crystal, symmetry, functional, remark, formation energy [eV per atom], experimental value
KZnSH, R-3m, optB88-vdW, -, -0.80, -
hexagonal InCu3Au2, No. 189, DFT-LDA, -, 0.00, -
orthorhombic SiC, No. 40, MACE-MPA-0 (machine-learned potential), -, 0.61, SiC (phase not stated): formation enthalpy -65.3 kJ/mol (298 K)
HfCoNiSi3, R3m, HSE06 hybrid DFT, -, -0.43, -
orthorhombic AuSi, No. 62, DFT-LDA, doubtful: it includes the strain energy of another functional's geometry, 0.04, -
orthorhombic ordered Hf0.5Ti0.5RuO4, No. 35, r2SCAN meta-GGA, -, -2.34, -
monoclinic TiAg4Te3S, No. 8, r2SCAN meta-GGA, -, -0.39, -
tetragonal PdCo2Fe, No. 99, r2SCAN meta-GGA, doubtful: it relaxed to a cell whose proportions differ from the given one's by over 8%, -0.04, -